Computed values

V2MoAl in Ama2
functional: DFT (PBEsol)
near-Fermi-level density of states (DOS, window half-width ≈ 0.2 eV): 1.294 states/eV per atom
Hill-averaged shear modulus G_H: 56.55 GPa
Young's modulus E in the Hill approximation: 154.6 GPa
Poisson's ratio from the Hill-averaged bulk and shear moduli: 0.367
polycrystalline longitudinal sound velocity: 6.329 km/s
polycrystalline transverse sound velocity: 2.903 km/s

ZnCaGe in F-43m
functional: MS1
near-Fermi-level density of states (DOS, window half-width ≈ 0.2 eV): 0.093 states/eV per atom

HgCuZr2 in P4/mmm
functional: MN12-SX
near-Fermi-level density of states (DOS, window half-width ≈ 0.2 eV): 0.662 states/eV per atom
average v_F: 6.021 10⁵ m/s

Nb4C3N in P4/mmm, on the lattice of Hf4C3N
functional: rSCAN
near-Fermi-level density of states (DOS, window half-width ≈ 0.2 eV): 0.448 states/eV per atom